Ga<sub>2</sub>CS (R3m) (+1% [0001] uniaxial strain) was studied in HSE06@PBE, where its computed smallest direct gap equals 2.013 eV.